{"compound": "pristine Ru(10-10)", "system": "reaction MoO2Cl2 → MoO2Cl* + Cl* at a full inhibitor layer of (dimethylamino)trimethylsilane (bound by SiMe3(NMe2) → SiC5H14N* + ½ H2; 2.2 per nm²), cell footprint 0.92 nm²", "method": "r2SCAN+rVV10", "remark": "not checked against measurements; r2SCAN+rVV10's magnetism here may be an artefact", "E_TS relative to the separated reactants [eV]": -3.55, "E_TS − E_IS, with the adsorbed state as initial state (IS) [eV]": 0.28, "ΔE_r for forming the adsorbed products from the non-interacting reactants [eV]": -3.84}
{"compound": "pristine (100) surface of TiN", "system": "reaction C6H13S* + H2 → HexSH + H* at a full inhibitor layer of hexanethiol (bound by HexSH → C6H13S* + ½ H2; 5.6 per nm²), cell footprint 1.78 nm²", "method": "r2SCAN+rVV10", "Bader charge of the reacting S atom at the transition state [e]": -0.07}
{"compound": "bare W(110)", "system": "reaction Zr(NMe2)4 → C8H23N4Zr* + H* (by C-H scission; Zr(NMe2)4 = tetrakis(dimethylamido)zirconium) at a full inhibitor layer of aniline (bound by aniline → C6H6N* + ½ H2; 2.7 per nm²), less one molecule per cell,, 1.48 nm² cell, gas at 10 Pa", "method": "transition-state theory on rev-vdW-DF2//r2SCAN+rVV10", "remark": "not checked against measurements; with estimated vibrations", "log k_b (base 10, backward reaction, s⁻¹) at 250 °C": 1.9, "log10 γ (γ = reaction probability per collision) at 250 °C": -8.1}
{"compound": "amorphous SiO2 with 4.1 OH per nm²", "system": "reaction O-[C3H9Si]* + Ru(EtCp)(NC4H4) → O-Ru(NC4H4)* + [C3H9Si]EtCp (Ru(EtCp)(NC4H4) = (ethylcyclopentadienyl)(pyrrolyl)ruthenium) at a full inhibitor layer of (dimethylamino)trimethylsilane (bound by SiMe3(NMe2) + H* → SiC3H9* + C2H7N; 2.8 per nm²), 1.45 nm² cell", "method": "HSE06-D3(BJ)//r2SCAN+rVV10", "remark": "not checked against measurements; from a constrained structure, not a true saddle; one patch of a glass that a learned potential made; the slab has a lower form", "E_TS relative to the separated reactants [eV]": 4.15, "E_TS − E_IS, with the adsorbed state as initial state (IS) [eV]": 4.83}
{"compound": "amorphous Al2O3 surface with an OH density of 7.2 nm⁻²", "system": "trimethylindium adsorbed on a full inhibitor layer of (dimethylamino)trimethylsilane (bound by SiMe3(NMe2) + H* → SiC3H9* + C2H7N; 2.7 per nm²), less one molecule per cell,, 1.11 nm² surface unit cell, gas-phase pressure of 10 Pa", "method": "transition-state theory on r2SCAN+rVV10", "remark": "not checked against measurements; one patch of a glass that a learned potential made; the slab has a lower form; with estimated vibrations", "log10 θ_eq of the intact molecule at 250 °C, neglecting reactions": -3.2}
{"compound": "Si0.5Ge0.5(100), with OH on each dimer's Si and H on its Ge, on alternate sides of the row", "system": "reaction MoF6 → MoF6* (in which the surface's Si-Ge bond parts), 1.22 nm² cell", "method": "r2SCAN+rVV10", "remark": "its electronic state is in doubt; one random arrangement of the alloy", "TS imaginary frequency (lower bound) [cm⁻¹]": 123}
{"compound": "amorphous HfO2 surface with an OH density of 6.7 nm⁻²", "system": "reaction [C4H7O2]* + Hf(NMe2)4 → NMe2* + [C4H7O2]Hf(NMe2)3* (Hf(NMe2)4 = tetrakis(dimethylamido)hafnium) at a full inhibitor layer of butanoic acid (bound by nPrCOOH + OH* → C4H7O2* + H2O; 5.0 per nm²), less one molecule per cell,, 1.19 nm² surface unit cell, gas-phase pressure of 10 Pa", "method": "transition-state theory on HSE06-D3(BJ)//r2SCAN+rVV10", "remark": "not checked against measurements; a higher saddle may lie on the way; from a constrained structure, not a true saddle; one patch of a glass that a learned potential made; the product can fall back, so it assumes a further step that takes 1 s; with estimated vibrations", "log10(net TOF / s⁻¹) at 150 °C, without competing reactions": -46.7, "log10(net TOF / s⁻¹) at 250 °C, without competing reactions": -41.7, "log10(net TOF / s⁻¹) at 350 °C, without competing reactions": -38.4}
{"compound": "pristine Cu(111)", "system": "reaction 2 PC6H6O3* → PC6H6O2* + PC6H5O3* + HO* at a full inhibitor layer of phenylphosphonic acid (bound by PhPO3H2 → PC6H6O3* + ½ H2; 4.7 per nm²), cell footprint 1.48 nm²", "method": "transition-state theory on optB88-vdW//r2SCAN+rVV10", "remark": "r2SCAN+rVV10 missed its lab check on layers' densities and losses; other bonds change too; the products may lie far above their lowest places; with estimated vibrations", "log k_b (base 10, backward reaction, s⁻¹) at 250 °C": 9.0}